Simulation summary

compound	method	remark	DH_298 (bond dissociation enthalpy) [kJ/mol]
the gas-phase reaction GeH2(NMe2)2 → GeH2(NMe2) + NMe2	r2SCAN-D4//PBE0-D3(BJ)	not checked against measurements	257.7